DFT results

- NbMoSi4 (Cmmm): DFT-PBEsol bulk modulus B 200 GPa
- CrMoN2 (P3m1): DFT-PBEsol DOS near E_F (about ±0.2 eV) 0.543 states/eV per atom
- Li8O3S (P-42m): DFT-PBE computed smallest direct gap 2.736 eV
- HfS2, two-dimensional structure: DFT-PBE ionization energy 6.40 eV